Calculated properties

Ba2LaFeO6 in Fm-3m
functional: PBEsol+U
remark: not the ground state
net magnetization: 0.30 μB per atom

BiFe4As in Imma
functional: HSE06 hybrid DFT
formation enthalpy: 0.08 eV per atom

Co4IrMn in F-43m
functional: HSE06 hybrid DFT
calculated Eg: 0.00 eV

ZrTe in P-6m2, +2.4% biaxial strain in the (10-10) plane, other dimensions held
functional: r2SCAN meta-GGA
remark: without LO-TO splitting
ω_max(Γ): 188 1/cm

Pt3CaSi in I4mm
functional: PET-OMat-S (machine-learned potential)
bulk modulus K: 135 GPa

MoFeTi in Imma
functional: HSE06 hybrid DFT
calculated Eg: 0.00 eV

PdPt3 in I4/mmm
functional: BLYP
electronic DOS in a window of about ±0.2 eV centered on the Fermi energy: 1.833 states/eV per atom
mean Fermi velocity ⟨vF⟩: 3.075 10⁵ m/s

V3Pb in Cmcm, on the lattice of Ti3Pb
functional: SevenNet-0 (machine-learned potential)
remark: doubtful; without LO-TO splitting
ω_max(Γ): 174 1/cm

BeCdSeTe in P3m1
functional: HSE06 hybrid DFT
calculated direct gap Eg,dir: 1.292 eV

CsAgS in P4/nmm
functional: PBEsol on HSE06 bands+SOC
electron mobility (directional average, 300 K): 94.57 cm²/(V s)
in-plane (basal) electron mobility at 300 K: 99.83 cm²/(V s)
c-axis electron mobility μn (300 K): 84.06 cm²/(V s)

In5N4P in R3m, -0.75% uniaxial strain along [0001]
functional: PET-OMat-S (machine-learned potential)
cell volume per atom: 17.8 Å^3/atom

CuMo3 in P2/m, at the lattice parameters of Mo3Ag
functional: GGA-PBEsol
lowest ω_opt(Γ) (< 0 if imaginary): 65.06 1/cm